DFT results

According to PBEsol, CuAl3Sc4 (Im-3m) (remark: doubtful: it includes the strain energy of another functional's geometry) has a ΔE_mix vs. Pm-3m ScCu and Pm-3m ScAl of 21.00 meV atom⁻¹.